Calculated properties

| crystal | symmetry | functional | E_f [eV/atom] |
|---|---|---|---|
| tetragonal NpOF4 | I4/m, No. 87 | r²SCAN+rVV10 | -3.23 |